harmonic transition-state theory on RPBE//rev-vdW-DF2 predicts that the carbon-depositing step CH3C(C)CHCC* → CH3C(C)CHC* + C* on the (0001) face of ruthenium has a log10 of the rate constant of the forward reaction in s⁻¹ at 200 °C of 3.4, a log10 of the rate constant of the forward reaction in s⁻¹ at 300 °C of 5.1, a log10 of the rate constant of the forward reaction in s⁻¹ at 400 °C of 6.3 and a lg(k_rev/s⁻¹) at 300 °C, site-normalised, unit coverages of 0.1.